crystal	space group	theory	result	measured
CI2Y2	P-3m1, no. 164	rev-vdW-DF2	density 5.51 g/cm³; energy above competing phases 1 meV/atom	-
calcite CCaO3	R-3c, no. 167	DFT (r2SCAN)	density 2.71 g/cm³; energy above competing phases -223 meV/atom; cohesive energy 6.08 eV/atom	density 2.71 g/cm³ (calcite, at STP), cohesive energy 2850 kJ/mol (standard enthalpy of atomization)
RuOsS4	P21/c	r2SCAN+rVV10	density 7.83 g/cm³; energy above competing phases -1 meV/atom; cohesive energy 5.20 eV/atom	-
GaNa10P6Ta	P2_1, no. 4	DFT (r2SCAN)	density 2.84 g/cm³; energy above competing phases -4 meV/atom; cohesive energy 2.93 eV/atom	-